r²SCAN with spin–orbit coupling predicts that holes in the valence band of potassium pentafluoroaluminate (space group P4/mmm, no. 123) (remark: The holes are so heavy that they may hop rather than move in bands, which the calculation assumes) has a thermoelectric power (TEP) at room temperature with doping of 1e+18 per cubic centimetre of 764 μV K⁻¹, a thermoelectric power (TEP) at room temperature with doping of 1e+19 per cubic centimetre of 566 μV K⁻¹, a thermoelectric power (TEP) at room temperature with doping of 1e+20 per cubic centimetre of 369 μV K⁻¹ and a thermoelectric power (TEP) at room temperature with doping of 1e+21 per cubic centimetre of 178 μV K⁻¹. r²SCAN predicts that Ca₃F₃N (space group Pm-3m, no. 221) has a Ca-projected ⟨ω_ph⟩ of 224 cm^-1, a N-projected ⟨ω_ph⟩ of 427 cm^-1 and a F-projected ⟨ω_ph⟩ of 226 cm^-1. HSE predicts that TaAsO4 (space group P-1) has an ion-clamped dielectric constant of 4.27, a real part of the refractive index of 2.07, a birefringence δ of 0.136, a sub-gap reflectivity R of 0.121 and an optical polarizability of 10.2 Å³ per formula unit. HSE06 with spin–orbit coupling predicts that anti-Ruddlesden-Popper Ca4Sb2O (space group I4/mmm) has a σ_a/τ (undoped, 900 K) of 0.0012 ×10¹⁸ per Ω m s and an intrinsic σ/τ along c at 900 K of 0.00050 ×10¹⁸ per Ω m s. r²SCAN+rVV10 and r²SCAN predicts that InGa3Se4 (space group P63mc) has a maximum thickness-shear electromechanical coupling coefficient k² of 0.0 %, a largest effective transverse piezoelectric coefficient of a clamped film of 0.03 C/m² and a maximum energy harvesting figure of merit of 0.02 GPa. r²SCAN gives calcium hafnate (space group R-3c, no. 167) (remark: has imaginary modes) an ion-clamped dielectric constant of 4.06, a real part of the refractive index of 2.02, a birefringence δ of 0.041, a sub-gap reflectivity R of 0.113, an optical polarizability of 7.80 Å³ per formula unit and a largest ω_LO among the polar modes of 734 cm^-1. r²SCAN with spin–orbit coupling gives holes in La2Ta2O7F2 (space group C2/m) a thermoelectric power (TEP) at 600 K with doping of 1e+18 per cubic centimetre of 738 μV K⁻¹, a thermoelectric power (TEP) at 600 K with doping of 1e+19 per cubic centimetre of 539 μV K⁻¹, a thermoelectric power (TEP) at 600 K with doping of 1e+20 per cubic centimetre of 340 μV K⁻¹ and a thermoelectric power (TEP) at 600 K with doping of 1e+21 per cubic centimetre of 140 μV K⁻¹. r²SCAN+rVV10 predicts that Ba3Se2S (space group C2/c) (at 300 K) has a cubic anharmonic force as a percentage of the harmonic force at classical thermal displacements of 18 and a 4ph percentage of the scattering rate of heat-carrying modes of 9.